Calculated properties

Task: estimate the r²SCAN molecular dynamics result for the recoil ejection of Br from the surface of (-111) facet of monoclinic HfO2 with an added HBr loading of 0.8 per nm² on the formerly bare surface (outermost Br atom with 3 Br-Hf bonds to the surface, recoil along the outward surface normal, 1.31 nm² cell, 0 K) (remark: not checked against measurements).
Answer: estimated outward kinetic energy of the ejected Br atom after a recoil of 5.902 eV 0.41 eV and estimated outward kinetic energy of the ejected Br atom after a recoil of 7.37 eV 1.86 eV

Task: estimate the ωB97M-V/C-PCM//B3LYP-D4 result for the aqueous-phase reaction of two molecules of HF with the Si model cluster Si(SiH3)F2-SiH3 that breaks the Si–Si bond (associative reaction path, 1 M etchant as a preformed complex, 3 added explicit waters) (remark: this method missed its lab check).
Answer: Gibbs free energy of the reactant complex relative to the separated reactants at 25 °C 32.0 kJ mol⁻¹

Q: What does ωB97M-V//ωB97X-D3(BJ) give for the gas-phase protolysis MoH2(EtCp)2 + CH3OH → MoH(CH3O)(EtCp)2 + H2?
A: The Eckart transmission coefficient for the highest-energy transition state at 100 °C is 2.2, the Eckart transmission coefficient for the highest-energy transition state at 200 °C is 1.6, the Eckart transmission coefficient for the highest-energy transition state at 300 °C is 1.4 and the Eckart transmission coefficient for the highest-energy transition state at 400 °C is 1.2.

Q: What does rev-vdW-DF2 give for adsorbed Hf(CH3) on the silicon-terminated (210) surface of HfSi (indexed with b < c < a)?
A: The sum of net atomic Bader charges over the adsorbate is 0.33 e, the adsorbate-induced work function change, one adsorbate per 1.07 nm² is -0.68 eV and the highest unscaled harmonic adsorbate frequency ω_max is 2895 cm^-1.